DFT results

compound, space group, case, method, result
LaPtAl, "Pnma, no. 62", -, DFT-r2SCAN, shear modulus G 29 GPa; Young's modulus E 80 GPa
NdZnIn, P63/mmc, (10-13) surface, DFT-r2SCAN, surface formation energy 1.02 J m⁻²
Nb4Ga2C, Fd-3m, -, DFT-r2SCAN, B_0 205 GPa
orthorhombic CaHfO3, Pnma, no spin, DFT-r2SCAN, atomic volume 12.7 A^3/atom